Calculated properties

Si3Ge(110) [P-4m2] [diamond structure (100)] on germanium(110) [Fd-3m], fit 3 by r2SCAN+rVV10 with HSE06 band edges -> valence band offset ΔE_v (positive if lower in the substrate) -0.362 eV, conduction band offset ΔE_c (positive if lower in the substrate) -0.208 eV
silver sulfate (001) [Fddd]/barium orthovanadate (0001) [R-3m] by r2SCAN+rVV10 -> interfacial work of separation 0.483 J m⁻², shortest interfacial contact distance 2.82 Å, interfacial dipole 1.13 eV
gallium arsenide/Al0.5Ga0.5As heterojunction, pseudomorphic on GaAs(001) by HSE06 + SOC -> conduction band offset ΔE_c (positive if lower in the first layer) 0.362 eV, valence band offset ΔE_v (positive if lower in the second layer) 0.290 eV, theoretical bandgap of the first layer 1.30 eV, theoretical bandgap of the second layer 1.96 eV [expt.: the interface of GaAs with Al0.5Ga0.5As: valence band offset = 0.21 eV (in size, optical)]
P21/c La2Si2O7(011) on I41/a CaZnF4(001) by r2SCAN+rVV10 with HSE06 band edges -> valence band offset ΔE_v (positive if lower in the substrate) 2.36 eV, conduction band offset ΔE_c (positive if lower in the substrate) 1.48 eV